DFT (r2SCAN) predicts that Zr2Ni (Pnma) has a lightness (L*) of 76, an a* value of 3, a CIE 1976 b* coordinate of -2 and a CIELAB chroma of 4.

DFT (r2SCAN) gives Pd₂Pt₃Zn₃ (Immm, #71) a 11 component of the elastic stiffness tensor in Voigt notation of 221 GPa, a 12 component of the elastic stiffness tensor in Voigt notation of 161 GPa, a 13 component of the elastic stiffness tensor in Voigt notation of 176 GPa, a 22 component of the elastic stiffness tensor in Voigt notation of 245 GPa, a 23 component of the elastic stiffness tensor in Voigt notation of 167 GPa and a 33 component of the elastic stiffness tensor in Voigt notation of 245 GPa.

r2SCAN+rVV10 gives TaPd₂Se₃ (P2₁/m, #11) a maximum ρλ over the transport axes of 132 ×10⁻¹⁶ Ω m².

DFT (r2SCAN) predicts that Y₃Co₂Ni (P4/mmm, #123) has a volume of 19.3 A^3/atom.

r2SCAN+rVV10 predicts that Ag₂HgSnS₄ (Pmn2₁, #31) has a 44 component of the elastic stiffness tensor in Voigt notation of 10.0 GPa, a 55 component of the elastic stiffness tensor in Voigt notation of 10.4 GPa and a 66 component of the elastic stiffness tensor in Voigt notation of 10.0 GPa.

DFT (r2SCAN) gives CsBa₂Ta₃O₁₀ (P4/mmm, #123) a mean Bader charge on cesium atoms of 0.90 e, a mean Bader charge on barium atoms of 1.59 e, a mean Bader charge on tantalum atoms of 2.95 e and a mean Bader charge on oxygen atoms of -1.29 e.

r2SCAN + SOC predicts that K₂CeSi₃O₉ (P6₃/m, #176) has a spin splitting of the valence band of 0.00 meV, a linear-in-k valence-band spin-splitting parameter of 0.00 eV Å, a conduction-band spin splitting Δ_c of 0.00 meV and a k-linear conduction-band spin-splitting coefficient of 0.00 eV Å.

DFT (r2SCAN) predicts that BaAl₂TeO₆ (C2/c, #15) has a 11 component of the elastic stiffness tensor in Voigt notation of 104 GPa, a 12 component of the elastic stiffness tensor in Voigt notation of 48.3 GPa, a 13 component of the elastic stiffness tensor in Voigt notation of 45.9 GPa, a 22 component of the elastic stiffness tensor in Voigt notation of 74.1 GPa, a 23 component of the elastic stiffness tensor in Voigt notation of 36.5 GPa and a 33 component of the elastic stiffness tensor in Voigt notation of 202 GPa.

DFT (r2SCAN) predicts that ordered GaSb₀.₅P₀.₅ (I4̄2d, #122) has a d_NN(Ga–P) of 2.38 Å and a d_NN(Ga–Sb) of 2.63 Å.

r2SCAN+U gives AgCuO2 (P2/m) a mean Ag Bader volume of 15.8 Å³, a mean Cu Bader volume of 11.7 Å³ and a mean O Bader volume of 11.6 Å³.

r2SCAN + SOC gives C₂H₃InO₅ (I4̄2d, #122) a spin splitting of the valence band of 0.00 meV and a conduction-band spin splitting Δ_c of 0.00 meV.

r2SCAN+U gives CaVF₄ (I4₁md, #109) a volume of 14.1 A^3/atom.

DFT (r2SCAN) predicts that ScZnGe₂ (I4/mmm, #139) (remark: metallic, and in good metals electrons carry most of the heat) has a B/G of 1.85, a P-wave velocity V_P of 4.93 km/s, a v_t of 2.77 km/s, a Debye sound velocity v_D of 3.08 km/s, a θ_D of 355 K and a minimum phonon thermal conductivity of 0.87 W/m-K.

r2SCAN+rVV10 gives LiPbLaSe₃ (P2₁/m, #11) a volume of 27.1 A^3/atom.

DFT (r2SCAN) gives CuSeO₄ (C2/c, #15) an energy above the ground-state hull of 7 meV per atom, a cohesive energy E_c of 3.65 eV per atom and a theoretical density of 4.00 g cm⁻³.

r2SCAN+U gives SrCuPdF₆ (C2, #5) a modulus of the copper nuclear quadrupole coupling e²Qq/h of 159 MHz and a highest NQR transition frequency for Cu of 79.5 MHz.